First-principles data

Compound  System  Theory  Remark  Result
amorphous O-Te (33.3 at.% Te, balance O)  chlorine interstitial, site-averaged  HSE06  this method missed its lab check; a learned potential made the glass  unrelaxed charge transition level from E_VBM, 0 → +1 in the 0 geometry 0.21 eV; vertical trap depth below the conduction band edge for q = 0 → +1 3.69 eV; unrelaxed charge transition level from E_VBM, 0 → -1 in the 0 geometry 2.07 eV; vertical trap depth below the conduction band edge for q = 0 → -1 1.85 eV
amorphous HfO2  H on O's site, mean over sites  HSE06  this method missed its lab check; a learned potential made the glass  unrelaxed charge transition level from E_VBM, 0 → +1 in the 0 geometry 3.68 eV; vertical trap depth below the conduction band edge for q = 0 → +1 1.94 eV